DFT results

Formula & Symmetry & System & Functional & Remark & Result \\
\hline
(100)-oriented orthorhombic hafnium silicate surface & Pmn2_1, orthorhombic & d_slab = 7.5 Å & PBEsol & - & mean distance to the closest neighbouring atom 1.786 Å; slab thickness between the outermost nuclei 6.686 Å; minimum interatomic distance 1.615 Å \\
(11-20)-oriented hexagonal CoAg surface & P-6m2, hexagonal & d_slab = 6.8 Å & PBE & - & mean distance to the closest neighbouring atom 2.488 Å; slab thickness between the outermost nuclei 5.840 Å; minimum interatomic distance 2.229 Å \\
(001)-oriented cubic iron surface & Fm-3m, cubic & d_slab = 3.4 Å & PBEsol & doubtful & mean distance to the closest neighbouring atom 2.245 Å; slab thickness between the outermost nuclei 1.463 Å; minimum interatomic distance 2.245 Å \\
(110)-oriented tetragonal zircon BVO surface & I4_1/amd, tetragonal & d_slab = 5.2 Å & PBE & - & mean distance to the closest neighbouring atom 1.809 Å; slab thickness between the outermost nuclei 4.540 Å; minimum interatomic distance 1.657 Å \\
(110)-oriented orthorhombic CoNi3B2 surface & Fmm2, orthorhombic & d_slab = 7.3 Å & PBE & - & mean distance to the closest neighbouring atom 2.031 Å; slab thickness between the outermost nuclei 6.420 Å; minimum interatomic distance 1.968 Å \\
(010)-oriented orthorhombic ZrSn2 surface & Fddd, orthorhombic & d_slab = 9.7 Å & PBE & - & mean distance to the closest neighbouring atom 2.954 Å; slab thickness between the outermost nuclei 8.539 Å; minimum interatomic distance 2.908 Å \\
(110)-oriented monoclinic MgPb4SnS6 surface & P2/m, monoclinic & d_slab = 10.8 Å & PBE & - & mean distance to the closest neighbouring atom 2.692 Å; slab thickness between the outermost nuclei 9.218 Å; minimum interatomic distance 2.512 Å \\
(11-20)-oriented trigonal GaAlN2 surface & P3m1, trigonal & d_slab = 6.3 Å & PBEsol & - & mean distance to the closest neighbouring atom 1.846 Å; slab thickness between the outermost nuclei 4.841 Å; minimum interatomic distance 1.781 Å \\
(010)-oriented orthorhombic NbMo2 surface & Fmmm, orthorhombic & d_slab = 9.0 Å & PBEsol & - & mean distance to the closest neighbouring atom 2.688 Å; slab thickness between the outermost nuclei 6.794 Å; minimum interatomic distance 2.652 Å \\
(001)-oriented orthorhombic MgCuAl2 surface & Cmcm, orthorhombic & d_slab = 14.2 Å & PBE & - & mean distance to the closest neighbouring atom 2.558 Å; slab thickness between the outermost nuclei 13.47 Å; minimum interatomic distance 2.500 Å \\
(001)-oriented monoclinic RuNiGeSi surface & P2_1, monoclinic & d_slab = 9.5 Å & PBE & - & mean distance to the closest neighbouring atom 2.374 Å; slab thickness between the outermost nuclei 8.683 Å; minimum interatomic distance 2.288 Å \\
(001)-oriented anatase-type iridium oxide surface & - & d_slab = 12.1 Å & PBEsol & - & mean distance to the closest neighbouring atom 1.969 Å; slab thickness between the outermost nuclei 10.09 Å; minimum interatomic distance 1.956 Å \\
In & Im-3m & (001) surface, 9.3 Å film & r2SCAN & - & mean distance to the closest neighbouring atom 3.199 Å; slab thickness between the outermost nuclei 7.150 Å; minimum interatomic distance 3.174 Å \\
awaruite (FeNi3) & - & (111) slab, d_slab = 6.0 Å & PBEsol & - & mean distance to the closest neighbouring atom 2.436 Å; slab thickness between the outermost nuclei 3.985 Å; minimum interatomic distance 2.430 Å \\
trigonal Hf4Se4Te3S & P3m1, trigonal & two-dimensional crystal, layer number N = 1 & PBE+D3(BJ) & - & mean distance to the closest neighbouring atom 2.673 Å; z_max − z_min of the atomic positions 3.430 Å; a 7.545 Å \\
(010)-oriented monoclinic MnSbS2Br surface & C2/m, monoclinic & d_slab = 5.7 Å & PBEsol & - & mean distance to the closest neighbouring atom 2.437 Å; slab thickness between the outermost nuclei 3.890 Å; minimum interatomic distance 2.358 Å \\
PdZn & - & (101)-oriented slab, ~9 Å thick, outermost Zn replaced by Hg & PBE & - & mean distance to the closest neighbouring atom 2.642 Å; z_max − z_min of the atomic positions 7.904 Å; substituent–host nearest-neighbor distance in the film 2.799 Å \\
SnMoS4 & Pmmn & sheet, 2 layers & PBE+D3(BJ) & - & mean distance to the closest neighbouring atom 2.447 Å; z_max − z_min of the atomic positions 8.941 Å; mean interlayer spacing ⟨d⟩ 5.814 Å \\
trigonal WSeTe & P-3m1, trigonal & two-dimensional crystal, layer number N = 1 & rev-vdW-DF2 & - & mean distance to the closest neighbouring atom 2.614 Å; z_max − z_min of the atomic positions 3.510 Å; a 3.415 Å \\
GaInO3 & R-3 & (0001) surface, 14.1 Å film & PBEsol & - & mean distance to the closest neighbouring atom 1.986 Å; slab thickness between the outermost nuclei 12.02 Å; minimum interatomic distance 1.920 Å \\
(11-20)-oriented rhombohedral TiTaC surface & R3m, rhombohedral & d_slab = 7.7 Å & PBEsol & - & mean distance to the closest neighbouring atom 2.076 Å; slab thickness between the outermost nuclei 6.153 Å; minimum interatomic distance 2.027 Å \\
PbSnTe2 & - & (110)-oriented slab, t_film ≈ 10 Å, surface ∥ parent {100}_cubic, outermost Sn → Cd & PBEsol & - & mean distance to the closest neighbouring atom 3.082 Å; z_max − z_min of the atomic positions 6.446 Å; substituent–host nearest-neighbor distance in the film 2.911 Å \\
(110)-oriented orthorhombic Ti2CuAl surface & Pmmm, orthorhombic & d_slab = 4.6 Å & r2SCAN & - & mean distance to the closest neighbouring atom 2.579 Å; slab thickness between the outermost nuclei 3.297 Å; minimum interatomic distance 2.524 Å \\
LaCuO3 & R-3c & (11-20) surface, 8.2 Å film & PBEsol & - & mean distance to the closest neighbouring atom 1.972 Å; slab thickness between the outermost nuclei 7.568 Å; minimum interatomic distance 1.834 Å \\